Computed values

r2SCAN run on AlB2-type ZrB2 (space group P6/mmm), Cu substituting for Zr, 12.5% Cu finished: cell parameter a = 3.146 angstrom, cell parameter along the c axis = 3.562 angstrom, mean dopant-site bond length (CN = 12) = 2.568 angstrom, per-atom volume change ΔV/V0 = -1.011 %